With DFT-r2SCAN, we obtain for BaHfF$_{6}$ in R-3m, rhombohedral a formation energy of -4.16 eV per atom.
Calculations on Mg$_{2}$Pd$_{3}$Cu in P-3m1, trigonal with DFT-r2SCAN yield a volume of 14.6 Å³ per atom.